Computed values

Calculations on SrPt3P [P4/nmm] with r2SCAN meta-GGA yield a width of the hyperbolic range of photon energy of 0.00 eV, a chroma C* of 4, a lightness L* of 79, a redness a* of -3, a yellowness b* of 2 and a least plasma energy over polarisations of 3.46 eV.
Calculations on monoclinic ScTe4Th2 [C2/m, monoclinic] with r2SCAN+rVV10 yield a width of the hyperbolic range of photon energy of 0.00 eV, a chroma C* of 5, a lightness L* of 60, a redness a* of -1, a yellowness b* of -5 and a least plasma energy over polarisations of 1.57 eV.
Calculations on trigonal Bi3CuMg2Pd3 [P3m1, trigonal] with r2SCAN+rVV10 yield a width of the hyperbolic range of photon energy of 0.00 eV, a chroma C* of 11, a lightness L* of 68, a redness a* of 10, a yellowness b* of -4 and a least plasma energy over polarisations of 4.37 eV.
With r2SCAN meta-GGA, we obtain for tetragonal Co2Ge2Sc [I4/mmm, tetragonal] a width of the hyperbolic range of photon energy of 0.00 eV, a chroma C* of 5, a lightness L* of 71, a redness a* of 4, a yellowness b* of -3 and a least plasma energy over polarisations of 3.10 eV.
With r2SCAN meta-GGA, we obtain for Li2In3 [P4/mbm] a width of the hyperbolic range of photon energy of 0.00 eV, a chroma C* of 0.00, a lightness L* of 93, a redness a* of 0.00, a yellowness b* of 0.00 and a least plasma energy over polarisations of 6.27 eV.
With r2SCAN meta-GGA, we obtain for hexagonal GeLuPd [P-62m, hexagonal] a width of the hyperbolic range of photon energy of 0.00 eV, a chroma C* of 2, a lightness L* of 70, a redness a* of 0.00, a yellowness b* of 2 and a least plasma energy over polarisations of 3.35 eV.
Calculations on tetragonal Na3RhSi [P4/mmm, tetragonal] with r2SCAN meta-GGA yield a width of the hyperbolic range of photon energy of 0.00 eV, a chroma C* of 1, a lightness L* of 77, a redness a* of 0.00, a yellowness b* of -1 and a least plasma energy over polarisations of 1.37 eV.
Calculations on cubic KNaSn4 [F-43m, cubic] with r2SCAN meta-GGA yield a width of the hyperbolic range of photon energy of 0.00 eV, a chroma C* of 8, a lightness L* of 95, a redness a* of -1, a yellowness b* of 8 and a least plasma energy over polarisations of 8.05 eV.
With r2SCAN meta-GGA, we obtain for orthorhombic HgMg2 [Pnma, orthorhombic] a width of the hyperbolic range of photon energy of 0.00 eV, a chroma C* of 2, a lightness L* of 91, a redness a* of 1, a yellowness b* of -2 and a least plasma energy over polarisations of 6.24 eV.
Calculations on tetragonal AlMgPt [P4/nmm, tetragonal] with r2SCAN meta-GGA yield a width of the hyperbolic range of photon energy of 0.00 eV, a chroma C* of 7, a lightness L* of 89, a redness a* of 0.00, a yellowness b* of 7 and a least plasma energy over polarisations of 6.01 eV.
With r2SCAN+rVV10, we obtain for orthorhombic CCo2LuSi [Cmcm, orthorhombic] a width of the hyperbolic range of photon energy of 0.00 eV, a chroma C* of 3, a lightness L* of 77, a redness a* of 1, a yellowness b* of 3 and a least plasma energy over polarisations of 2.83 eV.
Calculations on rhombohedral Au5Ga4Sb3 [R-3m, rhombohedral] with r2SCAN+rVV10 yield a width of the hyperbolic range of photon energy of 0.00 eV, a chroma C* of 2, a lightness L* of 91, a redness a* of 1, a yellowness b* of 2 and a least plasma energy over polarisations of 4.60 eV.